Calculated properties

| Compound | Symmetry | Method | Energy of formation [eV/atom] |
|---|---|---|---|
| Rb2NiVCl6 | Fm-3m, no. 225 | r²SCAN+U | -1.68 |